* palmierite-type Ba3Nb2O8 (R-3m), (11-23) surface: DFT (PBEsol) surface formation energy 0.6 J m-2
* Mg₂TeSe (101) (I4̄2d): r²SCAN+rVV10 surface formation energy 0.6 J m-2
* In₃GaO₆ (101̄7) (R3): r2SCAN meta-GGA (remark: may be polar) surface formation energy 1.4 J m-2
* Bi₂Ge₂O₇ (331) (Fd3̄m): r2SCAN meta-GGA (remark: may be polar) surface formation energy 0.7 J m-2